## La2 Sc1 Zn1 in P4mm, (110) surface plane, slab thickness = 7.5 Å
r²SCAN+SOC results
electron work function: 2.97 eV